First-principles data

Cadmium substituting for gallium (site 1 of 3) in Mg2PdGa8 (Cmmm) (site fraction 1/24) was studied in r²SCAN, where its DOS within ~0.4 eV of EF equals 0.329 states/eV per atom. Within HSE06, a (010) slab of gadolinium monosilicide (GdSi) (thickness ~8 Å, Zr replacing the outermost Gd atoms) is found to have a magnetization M of 1.76 Bohr magnetons per atom. Within LDA, a neutral oxygen interstitial in Ba2CuN2 (I4/mmm) (25-atom supercell, referenced to the pure elements) (remark: doubtful: it includes the strain energy of another functional's geometry) is found to have an E_form of -2.40 eV. Within LDA, Cr2InCl6(11-20) (P-31m) (d_slab = 9.3 Å) is found to have a VBM depth below vacuum of 5.59 eV. Rb2KAs (P63/mmc) was studied in r²SCAN, where its volume per atom equals 40.7 Å^3/atom. Within HSEsol, WMo4Ge10(010) (Fmmm) (d_slab = 8.2 Å) (remark: doubtful: it includes the strain energy of another functional's geometry) is found to have a surface energy per unit area of 1.95 J/m². Zn substituting for Ga (site 2 of 3) in Ca2PtPd3Ga4 (C222) (1 in 12) was studied in r²SCAN, where its DOS within ~0.4 eV of EF equals 0.422 states/eV per atom. Within r2SCAN+D3(BJ), ZrTa2NbN4(11-20) (P-6m2) (d_slab = 4.5 Å) is found to have a DOS within ~0.2 eV of EF of 0.616 states/eV per atom.